Computed values

HSE06 on r2SCAN+rVV10 geometries gives wz-GaN containing compensating V_cation (2.08% of cation sites) and V_N (2.08% of N sites) (homogeneous ferroelectric switching via the layered hexagonal (h-BN-like) state, Ga47N47 supercell, zero external stress) a computed band gap (at the transition state) of 1.8 eV.
r2SCAN gives He migration by the interstitial mechanism in Ir (Fm-3m) (at the highest saddle for diffusion in three dimensions, He next to 2 Ir) a He Bader charge of -0.08 e and a He Bader volume of 2.8 Å^3.
PBEsol ΔSCF on r2SCAN+rVV10 geometries gives an N atom (bonded to 2 C and Hf, and to Cu of the surface; one of 3 alike) of intact adsorbed HfCp(NMe2)3 on Cu(111) (clean surface) (adsorbate coverage of 0.67 per nm²) (remark: its lab check passed, but had no case like this) a N 1s BE (vs. EF, one-point calibration to experiment) of 398.68 eV.
r2SCAN+rVV10 predicts that Si(OEt)4 adsorbed on a free monolayer of h-BN (adsorbed as the whole molecule, 0.74 per square nanometre) has a minimum nonbonded O(ads)···B(surf) distance of 3.08 Å and a maximum change in Si–O bond length upon adsorption of 0.010 Å.